First-principles data

| crystal | symmetry | case | method | O–Hf bond length at the defect [angstrom] | total magnetic moment (spin contribution) [μ_B] |
|---|---|---|---|---|---|
| cubic Y2O3 | Ia-3 | Hf on Y's site next to interstitial O, charge -2, C1 symmetry | DFT (r2SCAN) | 2.066 | 1 |